Calculated properties

GGA-PBEsol gives CaCNSb (space group R3m) (at 1.5 gigapascals) a frequency of the lowest Γ-point optical mode (negative values denote imaginary frequencies) of 67.48 cm⁻¹.
DFT-LDA predicts that AlSb (aluminum antimonide) (space group R-3m) (at 4 gigapascals) has a frequency of the lowest Γ-point optical mode (negative values denote imaginary frequencies) of 68.20 cm⁻¹.
GGA-PBEsol predicts that Al2PAs (space group P-4m2) has a frequency of the lowest Γ-point optical mode (negative values denote imaginary frequencies) of 113.3 cm⁻¹.
MACE-MPA-0 (machine-learned potential) gives BaCa2Sn3O9 (space group P4/mmm) a frequency of the lowest Γ-point optical mode (negative values denote imaginary frequencies) of -135.1 cm⁻¹.